Computed values

We ran r2SCAN+rVV10 on orthorhombic O6RbTaW (space group Imma) and found that its atomic volume is 15.3 Å³/atom.